At the DD-r²SCAN level, the Mg_Ge defect in quartz-type germanium(IV) oxide (N↑ − N↓ equivalent to 0 μB at q = 0 and 1 μB at q = -1, higher-lying local minimum at q = -1) (remark: it has rearranged away from the named sites) shows an ε(0/-) − Ev of 6.68 eV and an Ec − ε(0/-) of 1.14 eV.
At the LC-ωPBE-D3(BJ)/SMD//B3LYP-D4 level, the aqueous cleavage of the In-N bond of In(OH)F(H2O)-NHIn(OH)2(H2O) (a cluster model of InN) by HF (3 further explicit waters, etchant at 1 mol/L, a path on which the metal first binds the new group) (remark: this method missed its lab check; includes the metal's uptake of water; the metal may hold too few waters; forms with a further bridge, which can be much lower, were left out) shows a Gibbs free energy of the reactant complex relative to the separated reactants at 25 °C of -53.9 kJ mol⁻¹, a relative Gibbs energy of TS1 (In-F formation, 25 °C, separated reactants taken as zero) of -24.9 kJ mol⁻¹, a ΔG of the intermediate vs. separated reactants (bond intact, new ligand other than H2O on the metal, 25 °C) of -64.8 kJ mol⁻¹ and a Gibbs free energy of the product complex relative to the separated reactants at 25 °C of -72.1 kJ mol⁻¹.
According to HSE06 ΔSCF on r²SCAN+rVV10 geometries, an N atom (bonded to H and 2 C, and to Hf of the surface; donating an H bond to F) of intact adsorbed HNMe2 on amorphous HfO2 bearing 6.7 fluorine atoms per square nanometer (adsorbate coverage of 0.84 per nm²) (remark: not checked against measurements; one small patch, and a learned potential made the glass; the surface is metastable, as it has a lower form; a bond of the surface opens) has a ΔBE(N 1s) relative to N bonded to H and 2 C in gas-phase HNMe2 of 0.98 eV.
At the HSE06-D3(BJ)//r²SCAN+rVV10 level, the reaction Al(CH3)3(g) → Al(CH3)2* + CH3* (dissociative adsorption; Al(CH3)2 goes to the As atom and CH3 to the In atom) at a threefold atom at the trench's edge and the dimer atom that it bears (bare In and bare As) on clean (001) surface of InAs in the β2(2×4) structure (2.96 nm² surface cell) (remark: not checked against measurements) shows an adsorption energy before reaction, E(adsorbed) − E(separated) of -1.14 eV and an energy of the product relative to the separated reactants of -1.10 eV.
At the r²SCAN-D4/SMD//B3LYP-D4 level, aqueous-phase rupture of the Ge–N linkage in GeF3-NH2, a molecular model of surface-oxidised germanium nitride, by H2O2 whose O–O bond stays unbroken (associative pathway, 3 additional explicit waters, etchant concentration 1 mol/L) (remark: this method missed its lab check; the change with temperature is unreliable) shows a log10 k (Eyring, per bond, k in s⁻¹, 80 °C, 1 M etchant) of 1.2.
According to RPBE//r²SCAN+rVV10, the reaction Ga(SCH3)* + 2 F* → Ga vacancy + GaF2(SCH3)(g) at a top Ga atom (originally bonded to 5 F) on five-coordinate site of GaF3(01-12) (2.01 nm² surface cell) (remark: not checked against measurements) has a desorption energy of the volatile etch product of 1.86 eV.
According to HSE06, the C_N defect in hexagonal boron nitride (total magnetic moment 0 μB for q = +1 and 1 μB for q = 0) (remark: such values missed their lab check) has a 0 K emission peak width (FWHM) for capture of a CBM electron by the +1 charge state of 0.41 eV.
According to DD-r²SCAN, the Zn_Al-Mg_Al complex in α-aluminum(III) oxide (R-3c) (minimum-energy configuration at every charge state) (remark: not checked against measurements) has a V_rel (q = -1, EF = VBM) of 9.7 Å3 and a relaxation volume for q = -1, EF at the CBM of 1.6 Å3.
According to RPBE//rev-vdW-DF2, the dissociation of adsorbed N2H4 into adsorbed NH2NH and H on CH2CHCHCH2-precovered Ru(0001) (2.0 CH2CHCHCH2 per nm²) (A = 1.02 nm²) (remark: any barrier to entering the layer is left out) has a transition-state energy relative to the gas-phase reactant of 0.63 eV.
At the r²SCAN+rVV10 level, F at the coincidence interface between Mo(110) and bilayer graphene (1.12 nm² per solute atom, 16:22 coincidence of surface unit cells, 6.2° in-plane rotation, strain in graphene of -0.1% and -2.6%) (remark: not checked against measurements; an idealized interface, with no sites tried inside the graphene) shows an energy change on moving the solute from a substitutional site in bulk Mo to the most stable segregation site of -3.97 eV.
At the r²SCAN level, a Ga atom (bonded to 4 O; 3.30 Å from the defect) at interstitial H (charge +1; as a hydroxyl; nearest metals Ga at 2.3 Å, In at 2.6 Å, Ga at 2.7 Å, In at 2.9 Å and In at 2.9 Å) in amorphous indium gallium oxide with an atomic In:Ga ratio of 1:5 (remark: not checked against measurements; a learned potential made the glass; without the cell's charged background, about 0.2 eV higher per unit of positive charge; with the core hole its sign may differ) shows a Ga 1s binding energy shift without final-state effects, relative to the Ga average in the defect-free film of 0.55 eV and a ΔEB(Ga 1s, initial state) with respect to the same site in the defect-free cell of 0.04 eV.
According to PBEsol on rescaled r²SCAN geometries, interstitial I in Pt (Fm-3m) (another low site, I next to 6 Pt, 1.97 Å from the nearest ideal Pt site) (remark: not checked against measurements; run without spin, though r2SCAN would give the crystal moments; the small cell strains the interstitial, raising its energy) has an energy relative to r2SCAN's most stable site (I next to 9 Pt, host Pt displaced off the lattice sites), without zero-point energy of 0.03 eV.
At the RPBE ΔSCF on r²SCAN+rVV10 geometries level, an O atom (in O2Ru; bonded to Ru, and to 3 Ti of the surface; one of 2 alike) of reacted RuO4 (split into ORu (on Ti) and 3 × O (on Ti)) on bare (0001)-oriented titanium surface (adsorbate coverage of 0.84 per nm²) (remark: its lab check passed, but had no case like this; other products may be lower) shows an O 1s core-level binding energy relative to EF (calibrated against one experimental peak) of 530.77 eV.
At the PBE0-D3(BJ)/SMD//B3LYP-D4 level, H3O⁺-mediated Si–O bond hydrolysis in SiF3–OSi(OH)3 (SiO2 cluster model) in aqueous solution (no extra explicit H2O, [etchant] = 1 M, associative mechanism) (remark: this method missed its lab check; the change with temperature is unreliable; with so few waters the barrier may be far off) shows a log10 k (Eyring, per bond, k in s⁻¹, 80 °C, 1 M etchant) of -4.5 and a log10 k (Eyring, per bond, k in s⁻¹, 160 °C, 1 M etchant) of -2.4.
According to harmonic transition-state theory on RPBE//rev-vdW-DF2, the reaction N2* → 2 N* on Si-terminated NbSi2(10-12) precovered with 5.9 N per nm² (surface cell area 1.53 nm²) (remark: the surface itself rearranges; the layer rearranges into a lower form than its reference; counts from the reactant's rearranged layer; the reactant is unbound in this method, so this means little) has a log10(kf/s⁻¹) at 200 °C of 4.5, a log10(kf/s⁻¹) at 300 °C of 6.1 and a log10(kf/s⁻¹) at 400 °C of 7.1.
At the rev-vdW-DF2//r²SCAN+rVV10 level, the reaction OH* → O* + H* (ligand's decomposition on a metal; following H2O → OH* + H) on bare Cu(111) facet (0.88 nm² surface cell) (remark: not checked against measurements) shows a barrier height of 1.63 eV and a reverse barrier of 0.94 eV.